Simulation summary

compound	system	theory	remark	atoms-in-molecules (AIM) charge on Ir in the ground state [e]	final-state Bader charge of Ir, including the core-hole charge [e]
Ir(111), with a quarter layer of O in fcc hollows (2×2)	surface Ir atom (bonded to O and 9 Ir, and to O of the adsorbate; 1.1 Å below the adsorbate-free surface's top heavy atom; one of 2 alike) beside reacted H2O2 (split into 2 × OH (on Ir)), coverage 0.98 per nm²	r2SCAN on r2SCAN+rVV10 geometries	other products may be lower	0.45	0.27